{"formula": "α-cristobalite SiO2(101) with 4.9 single silanols per nm²", "case": "etch step (*O)3GeF + HCl(g) → (*O)2GeClF + *OH (HCl breaking the Ge-O back bond; Ge in place of the reacting Si atom), 1.63 nm² cell", "xc": "HSE06-D3(BJ)//r2SCAN+rVV10 with a CCSD(T) cluster correction", "remark": "r2SCAN+rVV10 missed its lab check on barriers", "activation barrier (from the adsorbed state) [eV]": 1.14, "transition-state energy (relative to the separated reactants) [eV]": 0.86, "reverse barrier [eV]": 0.69, "overall barrier (largest rise from any state to a later one) [eV]": 1.14}
{"formula": "Si(001)-(2×1)-H surface with the in-plane lattice strained −3.0% from its unstrained value", "case": "reaction PH3(g) + H* → PH2* + H2(g) (exchange with a surface group; the two bonds swap partners) at a surface Si atom, surface cell area 2.22 nm²", "xc": "RPBE//r2SCAN+rVV10", "remark": "not checked against measurements", "activation barrier (from the adsorbed state) [eV]": 2.11, "transition-state energy (relative to the separated reactants) [eV]": 2.33, "reverse barrier (from the adsorbed products) [eV]": 2.30, "overall barrier (largest rise from any state to a later one, desorption included) [eV]": 2.33}